First-principles data

Sr<sub>3</sub>Zn<sub>4</sub>Sn<sub>4</sub> (space group #71) by r2SCAN meta-GGA → position of the reflectivity dip 560 nm, dip reflectivity R<sub>dip</sub> 45 %
PtSiBi (space group #12) by r2SCAN meta-GGA → position of the reflectivity dip 420 nm, dip reflectivity R<sub>dip</sub> 50 %
LaYSb (space group #129) by r2SCAN+rVV10 → position of the reflectivity dip 450 nm, dip reflectivity R<sub>dip</sub> 35 %
Ba<sub>4</sub>AgIn (space group #123) by r2SCAN meta-GGA → position of the reflectivity dip 440 nm, dip reflectivity R<sub>dip</sub> 34 %
Y<sub>8</sub>C<sub>3</sub>NSe<sub>3</sub> (space group #166) by r2SCAN meta-GGA → position of the reflectivity dip 420 nm, dip reflectivity R<sub>dip</sub> 23 %
CsTl<sub>2</sub>Bi (space group #59) by r2SCAN+rVV10 → position of the reflectivity dip 660 nm, dip reflectivity R<sub>dip</sub> 45 %
MgCu<sub>2</sub>Ga (space group #225) by r2SCAN meta-GGA → position of the reflectivity dip 700 nm, dip reflectivity R<sub>dip</sub> 27 %
YRh<sub>2</sub>Sn (space group #123) by r2SCAN meta-GGA → position of the reflectivity dip 400 nm, dip reflectivity R<sub>dip</sub> 34 %
NiIn<sub>3</sub> (space group #62) by r2SCAN meta-GGA → position of the reflectivity dip 520 nm, dip reflectivity R<sub>dip</sub> 63 %
Sr2PtZn2 (space group C2/m) by r2SCAN meta-GGA → position of the reflectivity dip 530 nm, dip reflectivity R<sub>dip</sub> 48 %
Zr<sub>3</sub>Mn<sub>2</sub>Pd (space group #123) by r2SCAN meta-GGA → position of the reflectivity dip 410 nm, dip reflectivity R<sub>dip</sub> 40 %
HfTaC<sub>2</sub> (space group #123) by r2SCAN meta-GGA → position of the reflectivity dip 550 nm, dip reflectivity R<sub>dip</sub> 26 %
V<sub>2</sub>WIr<sub>3</sub> (space group #123) by r2SCAN meta-GGA → position of the reflectivity dip 670 nm, dip reflectivity R<sub>dip</sub> 54 %
umangite (Cu<sub>3</sub>Se<sub>2</sub>) by r2SCAN meta-GGA → position of the reflectivity dip 620 nm, dip reflectivity R<sub>dip</sub> 17 %
PaIrAl (space group #189) by r2SCAN meta-GGA → position of the reflectivity dip 420 nm, dip reflectivity R<sub>dip</sub> 44 %
Fe<sub>2</sub>RhSi (space group #99) by r2SCAN meta-GGA → position of the reflectivity dip 470 nm, dip reflectivity R<sub>dip</sub> 49 %